Task: estimate the WC result for orthorhombic Se1 V1 (Cmcm).
Answer: maximum local spin moment 2.036 μB